DFT results

Formula & Case & Functional & Remark & Result \\
\hline
hydroxylated monoclinic ZrO2(-111) slab carrying 4.5 bridging OH groups per square nanometer & band of the bend of OH bonded to Hf and two Zr (the lower in wavenumber of 2 such; one mode per cell) at the reacting site after the step O-H* + O-HfCl3* → (O)2HfCl2* + HCl (earlier: HfCl4 binds at O-H and loses Cl as HCl), 1.3 nm² cell & rev-vdW-DF2 & not checked against measurements; the product may have lower forms & infrared intensity per cell for polarization perpendicular to the surface 11 km/mol \\
(101) surface of α-cristobalite SiO2 with 4.9 Q³ silanols/nm² & band of the rock of CH3 bonded to Ga (mixed with the motion of the slab's own bonds; 4 modes per cell) at the reacting site after the step O-SiMe3* + GaMe3 → O-GaMe2* + SiMe4 (earlier: SiMe3(NMe2) binds at O-H and loses NMe2 as HNMe2), 1.6 nm² cell & r²SCAN+rVV10 & not checked against measurements; the product may have lower forms; less sure, as it couples to atoms that were held & infrared intensity per cell for polarization perpendicular to the surface 57 km/mol \\
H–Si(100)(2×1) with one Si–H bond per dimer atom & band of the bend of SiH bonded to three Si (10 modes per cell) at the reacting site before the step Si-H* + Hf(MeCp)2Me(OMe) → Si-Hf(MeCp)2(OMe)* + CH4, 1.2 nm² cell & r²SCAN+rVV10 & not checked against measurements & infrared intensity per cell for polarization perpendicular to the surface 1.1 km/mol \\
a-InGaZnO4 terminated by OH at an areal density of 6.9 nm⁻² & band of the Mo-Cl stretch of Cl bonded to Mo (mixed with the In-O stretch of OH bonded to Ga and In; one mode per cell) at the reacting site before the step O-MoO2Cl* + H2O → O-MoO2(OH)* + HCl (earlier: MoO2Cl2 binds at O-H and loses Cl as HCl), 1.2 nm² cell & GGA-PBEsol & not checked against measurements; one small patch, and a learned potential made the glass; less sure, as it couples to atoms that were held; rough, from few k-points & absolute IR intensity A per cell (E ∥ surface, both directions summed) 11 km/mol \\
NH2/NH-terminated β-Si3N4(0001) (6.0 NH2 nm⁻², 6.0 NH nm⁻²) & band of the antisymmetric N-H stretch of weakly hydrogen-bonded NH2 bonded to Hf and Si (the higher in wavenumber of 2 such; one mode per cell) at the reacting site after the step N-HfCl2(NH2)* + NH3 → N-HfCl(NH2)2* + HCl (earlier: HfCl4 binds at N-H and loses Cl as HCl, then NH3 replaces the grafted group's Cl with NH2, releasing HCl), 1.5 nm² cell & GGA-PBEsol & not checked against measurements; the product may have lower forms; rough, from few k-points & absolute IR intensity A per cell (E ∥ surface, both directions summed) 100 km/mol \\
pristine Ru(0001) slab & band of the skeletal bend at C bonded to two C and N (mixed with the skeletal bend at CH bonded to two C and Ru; the 2nd highest in wavenumber of 3 such; one mode per cell) at the reacting site after the step aniline → NHPh* + H* (aniline dissociates at a bond to H), 1.0 nm² cell & r²SCAN+rVV10 & not checked against measurements; the product may have lower forms & infrared intensity per cell for polarization perpendicular to the surface 0.0 km/mol \\
pristine Mo(110) slab & band of the antisymmetric deformation of CH3 bonded to three Mo (mixed with the umbrella of CH3 bonded to three Mo; the lower in wavenumber of 2 such; one mode per cell) at the reacting site after the step AlMe2(OiPr) → AlMe(OiPr)* + Me*, 1.1 nm² cell & rev-vdW-DF2 & not checked against measurements; the product may have lower forms & infrared intensity per cell for polarization perpendicular to the surface 2.9 km/mol \\
hydroxylated m-HfO2(-111) (2.3 terminal OH and 2.3 μ-OH per nm²) & band of the bend of OH bonded to two Hf (the higher in wavenumber of 2 such; one mode per cell) at the reacting site before the step O-H* + AlMe3 → O-AlMe2* + CH4, 1.3 nm² cell & rev-vdW-DF2 & not checked against measurements & infrared intensity per cell for polarization perpendicular to the surface 0.2 km/mol \\
OH-terminated α-Al2O3(0001) with 15.3 bridging OH nm⁻² & band of the wag of CH2 bonded to two C (one mode per cell) at the reacting site after the step O-H* + Si(nPr)Cl3 → O-Si(nPr)Cl2* + HCl, 1.4 nm² cell & GGA-PBEsol & not checked against measurements; the product may have lower forms & infrared intensity per cell for polarization perpendicular to the surface 0.2 km/mol \\
bare Rh(111) & band of the scissor of NH2 bonded to two Rh (2 modes per cell) at the reacting site after the step N2H4 → NH2* + NH2* (N2H4 dissociates at its N-N bond), 1.0 nm² cell & rev-vdW-DF2 & not checked against measurements; the product may have lower forms & infrared intensity per cell for polarization perpendicular to the surface 50 km/mol \\
AlN(10-10) fully covered with Al–OH and N–H groups (one adsorbate per top-layer Al or N) & band of the Al-O stretch of OH bonded to Al (mixed with the motion of the slab's own bonds; one mode per cell) at the reacting site after the step O-H* + Hf(NMe2)4 → O-Hf(NMe2)3* + HNMe2, 0.9 nm² cell & rev-vdW-DF2 & not checked against measurements; the product may have lower forms & infrared intensity per cell for polarization perpendicular to the surface 6.0 km/mol \\